{"compound": "In2BiP", "space_group": "I-42d", "method": "r²SCAN+rVV10", "elongation of the Wulff polyhedron": 1, "Wulff shape flatness": 1, "percentage of total facet area from the dominant form in the equilibrium morphology [%]": 61, "⟨γ⟩_Wulff [J/m²]": 0.58, "energy of formation of a 5 nm nanocrystal [eV atom⁻¹]": -0.011, "sphericity of the Wulff shape": 0.92}
{"compound": "CaGdAlO4", "space_group": "I4mm", "system": "interstitial H", "method": "r2SCAN", "single-atom hydrogen binding energy in the host [eV]": -2.47, "ΔV on adding one H atom [Å³]": 4.2, "Δμ_tot of the cell upon incorporation of a single H atom [Bohr magnetons]": 1}